| formula | symmetry | system | theory | remark | result |
|---|---|---|---|---|---|
| Al4CO4 (aluminum tetraoxycarbide) | Cmc21 | +1.5% axial strain along [001] at fixed cross-section | r2SCAN+D4 | - | energy relative to the unstrained cell 1.704 meV/atom; uniaxial stress, positive in tension 3.288 GPa |
| L10 AuCu | - | (100)-plane biaxial strain: -4.5%, cell clamped out of plane | EAM (force field) | - | energy relative to the unstrained cell 104.4 meV/atom; mean in-plane stress, positive in tension -31.40 GPa |
| MnNi5Fe2 | I4/mmm | -3% biaxial strain parallel to (001) | MACE-MPA-0 (machine-learned potential) | - | energy relative to the unstrained cell 19.29 meV/atom; mean in-plane stress, positive in tension -9.451 GPa |
| Ba2Pt4GeSb3 | P-4m2 | +1.6% biaxial strain parallel to (110) | DFT-r2SCAN | - | energy relative to the unstrained cell 4.173 meV/atom; mean in-plane stress, positive in tension 1.810 GPa |
| Cd3MgS2Se2 | Cmmm | -0.5% uniaxial strain along [010] | DFT (LDA) | - | energy relative to the unstrained cell 0.242 meV/atom; uniaxial stress, positive in tension -0.636 GPa |
| Pb4CdTe5 | I4/mmm | +2% biaxial strain parallel to (001) | GFN1-xTB (tight binding) | - | energy relative to the unstrained cell 17.76 meV/atom; mean in-plane stress, positive in tension 4.434 GPa |
| Mn3Co4Pt | P-4m2 | +1.5% shear strain between [100] and [001] | SevenNet-0 (machine-learned potential) | - | energy relative to the unstrained cell 0.533 meV/atom; shear stress 0.949 GPa |
| SrPd4O8 | R-3m | -1.5% biaxial strain in the (0001) plane | BEEF-vdW | - | energy relative to the unstrained cell 4.091 meV/atom; mean in-plane stress, positive in tension -2.841 GPa |
| rock salt niobium carbide | Fm-3m | strained +1.12% in shear between [110] and [001] | DFT-r2SCAN | - | energy relative to the unstrained cell 0.753 meV/atom; shear stress 1.990 GPa |
| IrCu2Ni | I4/mmm | -1.6% biaxial strain parallel to (100) | PET-OMat-S (machine-learned potential) | - | energy relative to the unstrained cell 3.119 meV/atom; mean in-plane stress, positive in tension -2.683 GPa |
| La2VNiO6 | R-3 | +0.5% biaxial strain parallel to (0001) | PET-OMat-S (machine-learned potential) | not the ground state | energy relative to the unstrained cell 0.569 meV/atom; mean in-plane stress, positive in tension 1.494 GPa |
| Sn2Ge5Te7 | R-3m | +2% axial strain along [0001] at fixed cross-section | DFT-PBEsol | - | energy relative to the unstrained cell 2.710 meV/atom; uniaxial stress, positive in tension 1.636 GPa |
| BaScAgSe3 | P21/m | +1.6% biaxial strain in the (001) plane | PET-OMat-S (machine-learned potential) | - | energy relative to the unstrained cell 2.700 meV/atom; mean in-plane stress, positive in tension 1.037 GPa |
| Mo4WAl | C2/m | -1% biaxial strain parallel to (001) | EAM (force field) | - | energy relative to the unstrained cell 3.814 meV/atom; mean in-plane stress, positive in tension -3.850 GPa |
| hcp aluminum | P63/mmc | +1.6% uniaxial deformation along [0001] | EAM (force field) | - | energy relative to the unstrained cell 0.697 meV/atom; uniaxial stress, positive in tension 0.880 GPa |
| In5Ga3Te4Se4 | P3m1 | -0.5% biaxial strain parallel to (0001) | r2SCAN+D3(BJ) | - | energy relative to the unstrained cell 0.430 meV/atom; mean in-plane stress, positive in tension -0.403 GPa |
| Nb4W5Mo | P4/mmm | -0.8% uniaxial deformation along [100] | PET-OMat-S (machine-learned potential) | - | energy relative to the unstrained cell 0.890 meV/atom; uniaxial stress, positive in tension -2.139 GPa |
| B19 VPt | Pmma | +3.6% uniaxial strain along [100] | MACE-MPA-0 (machine-learned potential) | - | energy relative to the unstrained cell 16.69 meV/atom; uniaxial stress, positive in tension 10.14 GPa |
| rutile molybdenum dioxide | - | +1.5% biaxial strain parallel to (110) | PET-OMat-S (machine-learned potential) | - | energy relative to the unstrained cell 8.375 meV/atom; mean in-plane stress, positive in tension 7.295 GPa |
| ScAgHfS4 | Imma | -3% uniaxial deformation along [010] | DFT-r2SCAN | - | energy relative to the unstrained cell 4.236 meV/atom; uniaxial stress, positive in tension -2.035 GPa |
| SrMg2Hg6 | Immm | +3.6% biaxial strain parallel to (001) | PET-OMAD-S (machine-learned potential) | doubtful: it relaxed to a cell whose proportions differ from the given one's by over 8% | energy relative to the unstrained cell 8.226 meV/atom; mean in-plane stress, positive in tension 1.381 GPa |
| Mo4Te5S3 | Cm | strained +4.5% in shear between [001] and [010] | r2SCAN+rVV10 | - | energy relative to the unstrained cell 8.661 meV/atom; shear stress 2.680 GPa |
| PuIr2Si2 | P4/nmm | +2.25% uniaxial deformation along [110] | MACE-MPA-0 (machine-learned potential) | not the ground state | energy relative to the unstrained cell 2.623 meV/atom; uniaxial stress, positive in tension 2.105 GPa |
| CaScSb2 | I4/mmm | +2.4% biaxial strain parallel to (001) | DFT-r2SCAN | doubtful | energy relative to the unstrained cell 8.899 meV/atom |
| PdTe2 (palladium ditelluride) | P-3m1 | (10-10)-plane biaxial strain: +3%, cell clamped out of plane | PET-OMat-S (machine-learned potential) | - | energy relative to the unstrained cell 15.55 meV/atom; mean in-plane stress, positive in tension 3.030 GPa |
| SC16 gallium arsenide | - | +2.4% biaxial strain parallel to (001) | r2SCANh | - | energy relative to the unstrained cell 11.07 meV/atom; mean in-plane stress, positive in tension 3.435 GPa |
| MgCd5ZnTe7 | R3m | +2% uniaxial strain along [11-20], other dimensions held | PET-OMAD-S (machine-learned potential) | - | energy relative to the unstrained cell 2.413 meV/atom; uniaxial stress, positive in tension 1.168 GPa |
| Cd4ZnHgSe5Te | Cm | +3% uniaxial deformation along [001] | Stillinger-Weber (force field) | - | energy relative to the unstrained cell 5.203 meV/atom; uniaxial stress, positive in tension 2.005 GPa |
| rhombohedral antimony telluride | R-3m | strained +1.2% in shear between [11-20] and [1-100] | PET-OMat-S+D3(BJ) (machine-learned potential) | - | energy relative to the unstrained cell 0.316 meV/atom; shear stress 0.257 GPa |
| Hf3Zr2CrN6 | P2/m | -1% uniaxial deformation along [100] | PET-OMat-S (machine-learned potential) | - | energy relative to the unstrained cell 1.017 meV/atom; uniaxial stress, positive in tension -2.844 GPa |
| BaSrTi2O6 | P4/mmm | +1.6% biaxial strain in the (001) plane, other dimensions held | DFT-PBEsol | - | energy relative to the unstrained cell 7.611 meV/atom; mean in-plane stress, positive in tension 6.392 GPa |
| MnFe3 | Pmma | +4.5% uniaxial deformation along [100] | PET-OMat-S (machine-learned potential) | - | energy relative to the unstrained cell 14.54 meV/atom; uniaxial stress, positive in tension 9.155 GPa |